Computed values

crystal & space group & method & density of states within about 0.4 eV of the Fermi level [states/eV per atom] \\
\hline
YPt₂B₂C (yttrium platinum borocarbide) & #139 & r2SCAN+rVV10 & 0.302 \\